Simulation summary

Calculations on gamma-MoC with HSE yield a bulk modulus B0 of 392 GPa.

Calculations on LuOs2Ge2 (space group I4/mmm, #139) with GGA-PBEsol yield a bulk modulus B0 of 170 GPa.

Calculations on ZnGeSe (space group P3m1, #156) with GGA-PBEsol yield a bulk modulus B0 of 67 GPa.

With GGA-PBEsol, we obtain for Ga4As3Sb (space group P-4m2) a bulk modulus B0 of 64 GPa.